| Compound | Space group | Case | Functional | Remark | Result |
|---|---|---|---|---|---|
| tetragonal Ba₃ZrTi₂O₉ | P4mm | uniaxial strain ∥ [001]: +1% | rigid-ion Morse (force field) | doubtful | E_strain 0.864 meV atom⁻¹; uniaxial stress (tension positive) 2.024 GPa |
| 1T-tin diselenide | - | uniaxial strain ∥ [1-100]: +0.5% | r²SCAN+rVV10 | - | E_strain 0.175 meV atom⁻¹; uniaxial stress (tension positive) 0.490 GPa |
| hexagonal cadmium sulphide | - | (0001) biaxial strain, ε = -1.6% | PET-OMat-S (machine-learned potential) | - | E_strain 3.768 meV atom⁻¹; average in-plane stress (σxx + σyy)/2 (tensile > 0) -1.451 GPa |
| rh-indium(III) oxide | - | uniaxial strain ∥ [11-20]: +0.75% | PET-OMat-S (machine-learned potential) | - | E_strain 0.413 meV atom⁻¹; uniaxial stress (tension positive) 1.333 GPa |
| monoclinic ordered Mg₁.₅Zn₁.₅Al₂N₄ | C2 | uniaxial strain ∥ [010]: +3% | r2SCAN | - | E_strain 5.838 meV atom⁻¹; uniaxial stress (tension positive) 5.566 GPa |
| ordered WS₁.₅Se₀.₅ | - | 2D sheet, uniaxial strain εxx = +2%, x ∥ shortest lattice vector | PET-OMAD-S (machine-learned potential) | - | E_strain 4.712 meV atom⁻¹; uniaxial stress (tension positive) 2.514 N/m |
| orthorhombic ordered InAs₀.₁₂₅P₀.₁₂₅Sb₀.₇₅ | Imm2 | uniaxial strain ∥ [100]: +1.5% | PBE | - | E_strain 1.168 meV atom⁻¹; uniaxial stress (tension positive) 0.743 GPa |
| tetragonal Sr₂PbTiO₆ | P4mm | applied [110]–[001] shear of +3% | PET-OMat-S (machine-learned potential) | - | E_strain 1.077 meV atom⁻¹; shear stress 0.832 GPa |